Simulation summary

We ran r2SCAN meta-GGA on ScHfCo6B4 (space group P6/mmm, No. 191) and found that its theoretical density is 8.57 g/cm³, its ΔE vs. competing phases is 30 meV atom⁻¹, its cohesive energy (E_coh) is 5.76 eV/atom and its DOS at EF is 0.42 per eV per atom. We ran LDA against the same mixture on rhombohedral PbZrO3 (space group R3c, No. 161) (compare: mixture) and found that its LDA decomposition energy (compound minus competing-phase mixture) is 37 meV atom⁻¹.